We ran LC-ωPBE-D3(BJ)/SMD//B3LYP-D4 on the aqueous reaction with reactants HBr and Zn(OH)(SeH)(H2O)2 and products ZnBr(OH)(H2O)2 and SeH2 (undissociated molecules at 1 mol/L in pure water, no explicit solvent) (remark: checked against only a few measurements) and found that its Gibbs energy of reaction at 25 °C is -54.2 kJ/mol.
When the aqueous reaction HF + Al(OH)2(NHAlF(OH)(H2O))(H2O) → Al(OH)2(NH2)(H2O) + AlF2(OH)(H2O) (undissociated molecules at 1 mol/L in pure water, no explicit solvent) is calculated with ωB97M-V/C-PCM//B3LYP-D4 (remark: checked against only a few measurements), the Gibbs energy of reaction at 25 °C is -79.8 kJ/mol.
We ran DLPNO-CCSD(T)/CBS//B3LYP-D4 plus ωB97M-V/SMD solvation on the aqueous reaction with reactants SiF2(OH)(CH3) and H2O2 and products SiF2(OH)(OCH3) and H2O (undissociated molecules at 1 mol/L in pure water, no explicit solvent) (remark: checked against only a few measurements) and found that its Gibbs energy of reaction at 25 °C is -326.3 kJ/mol.
We ran ωB97M-V/C-PCM//B3LYP-D4 on the aqueous reaction with reactants H2O2 and Zn(OH)(SeH)(H2O)2 and products H2O and Zn(OH)(OSeH)(H2O)2 (undissociated molecules at 1 mol/L in pure water, no explicit solvent) (remark: checked against only a few measurements) and found that its Gibbs energy of reaction at 25 °C is -141.1 kJ/mol.
When the solution-phase reaction CH3COOH + SiF(NHSiH3)3 → SiF(NHSiH3)2(OC(O)(CH3)) + SiH3(NH2) (solvent: water) (undissociated molecules at 1 mol/L in pure water, no explicit solvent) is calculated with ωB97M-V/C-PCM//B3LYP-D4 (remark: checked against only a few measurements), the Gibbs energy of reaction at 25 °C is -14.3 kJ/mol.
We ran ωB97M-V/C-PCM//B3LYP-D4 on the solution-phase reaction Ta(O)(OH)2(NHTa(O)(OH)2) + H3PO4 = Ta(O)(OH)2(OP(O)(OH)2) + Ta(O)(OH)2(NH2) (as written, in water) (undissociated molecules at 1 mol/L in pure water, no explicit solvent) (remark: checked against only a few measurements) and found that its Gibbs energy of reaction at 25 °C is -46.8 kJ/mol.
We ran LC-ωPBE-D3(BJ)/SMD//B3LYP-D4 on the aqueous reaction H3PO4 + In(OH)2(OInCl2(H2O))(H2O) → P(O)(OH)2(OInCl2(H2O)) + In(OH)3(H2O) (undissociated molecules at 1 mol/L in pure water, no explicit solvent) (remark: checked against only a few measurements) and found that its Gibbs energy of reaction at 25 °C is 3.1 kJ/mol.
We ran DLPNO-CCSD(T)/CBS//B3LYP-D4 plus ωB97M-V/SMD solvation on the aqueous reaction HCl + Hf(OH)3(OHfF2(OH)) → HfF2Cl(OH) + Hf(OH)4 (undissociated molecules at 1 mol/L in pure water, no explicit solvent) (remark: checked against only a few measurements) and found that its Gibbs energy of reaction at 25 °C is -9.5 kJ/mol.
When the aqueous reaction SiF3(SiH2F) + H2O → SiH3F + SiF3(OH) (undissociated molecules at 1 mol/L in pure water, no explicit solvent) is calculated with LC-ωPBE-D3(BJ)/SMD//B3LYP-D4 (remark: checked against only a few measurements), the Gibbs energy of reaction at 25 °C is -123.1 kJ/mol.
We ran r²SCAN-D4/SMD//B3LYP-D4 on the aqueous reaction H2O2 + H16GeOSi9 (SMILES O[Si]12[SiH2][SiH]3[SiH2][SiH]([SiH2][SiH]([SiH2]3)[GeH2]1)[SiH2]2) → H2O + H16GeO2Si9 (SMILES O[Si]12[O][GeH2][SiH]3[SiH2][SiH]([SiH2][SiH]([SiH2]3)[SiH2]1)[SiH2]2) (undissociated molecules at 1 mol/L in pure water, no explicit solvent) (remark: checked against only a few measurements) and found that its Gibbs energy of reaction at 25 °C is -416.4 kJ/mol.
When the aqueous reaction with reactants SiF3(PH2) and H2O and products SiF3(OH) and PH3 (undissociated molecules at 1 mol/L in pure water, no explicit solvent) is calculated with LC-ωPBE-D3(BJ)/SMD//B3LYP-D4 (remark: checked against only a few measurements), the Gibbs energy of reaction at 25 °C is -83.1 kJ/mol.
When the aqueous-phase process Si(OH)(CH3)(OSiH3)2 + H3PO4 → CH4 + Si(OH)(OSiH3)2(OP(O)(OH)2) (undissociated molecules at 1 mol/L in pure water, no explicit solvent) is calculated with ωB97M-V/SMD//B3LYP-D4 (remark: checked against only a few measurements), the Gibbs energy of reaction at 25 °C is -92.2 kJ/mol and the electronic energy of reaction is -106.0 kJ/mol.